DFT results

Formula  Space group  System  Functional  Calculated bandgap [eV]  experimental value
Y7In2Se3  C2/m  +3% (001) biaxial strain  DFT (r2SCAN)  0.0  -
alpha-nickel molybdate  -  +2.4% biaxial strain in (100), no Poisson relaxation  hybrid DFT (HSE06)  4.2  unstrained NiMoO4 (C2/m): optical gap 2.81 eV (powder, UV-Vis diffuse reflectance)